Calculations on Gd3Si5 on Si(110), with segregated Au with DFT (r2SCAN) yield an interfacial energy of 0.74 J m-2.

With DFT (r2SCAN), we obtain for the SiGe(100)–La$_2$Ni$_3$ interface an interfacial energy of -1.26 J m-2.

Calculations on the Si(110)–Zr$_5$Si$_3$ interface, with F segregation with DFT (r2SCAN) yield an interfacial energy of -0.58 J m-2.

Calculations on C49-TiSi2 on Si(111), with segregated Pd with DFT (r2SCAN) yield an interfacial energy of 1.01 J m-2.

With DFT (r2SCAN), we obtain for TiSi2 on diamond(001) an interfacial energy of 3.58 J m-2.

With DFT (r2SCAN), we obtain for the BeTe(110)–LaSi interface an interfacial energy of -0.97 J m-2.

With DFT (r2SCAN), we obtain for the InP(110)–Hf$_2$Cu interface an interfacial energy of -1.07 J m-2.

With DFT (r2SCAN), we obtain for Zn on AlAs(110) an interfacial energy of 0.77 J m-2.

Calculations on the Ga$_2$AsP(001)–Ga interface with DFT (r2SCAN) yield an interfacial energy of 0.70 J m-2.

With DFT (r2SCAN), we obtain for the 6H-SiC(0001)–GdB$_2$ interface an interfacial energy of 1.53 J m-2.

With DFT (r2SCAN), we obtain for NbRh3 on GaAs(110) an interfacial energy of 0.61 J m-2.

With DFT (r2SCAN), we obtain for Pd3P on O-terminated diamond(110) an interfacial energy of 1.64 J m-2.

Calculations on RhGa on SiGe(110) with DFT (r2SCAN) yield an interfacial energy of 0.43 J m-2.

With DFT (r2SCAN), we obtain for Hf2Pd on SiGe(001) an interfacial energy of 0.29 J m-2.

With DFT (r2SCAN), we obtain for Cu2As on AlGaN2(000-1) an interfacial energy of 1.63 J m-2.

Calculations on the GaSb(110)–MgPd interface with DFT (r2SCAN) yield an interfacial energy of 0.49 J m-2.

With DFT (r2SCAN), we obtain for the ZnO(10$\bar{1}$0)–VZn$_3$ interface an interfacial energy of 1.32 J m-2.

With DFT (r2SCAN), we obtain for MoIr3 on SiGe(001) an interfacial energy of 0.27 J m-2.

With DFT (r2SCAN), we obtain for the ZnTe(001)–RhSi interface an interfacial energy of 1.56 J m-2.

With DFT (r2SCAN), we obtain for the Si(100)–TiSi interface, with Sb segregation an interfacial energy of 1.58 J m-2.

Calculations on the Si(100)–La$_5$Si$_3$ interface, with C segregation with DFT (r2SCAN) yield an interfacial energy of 0.16 J m-2.

With DFT (r2SCAN), we obtain for the AlSb(001)–Ru$_2$Si interface an interfacial energy of 1.19 J m-2.

With DFT (r2SCAN), we obtain for YSi on AlN(0001) an interfacial energy of 1.94 J m-2.

With DFT (r2SCAN), we obtain for the Si(111)–ScSi interface, with Se segregation an interfacial energy of 0.60 J m-2.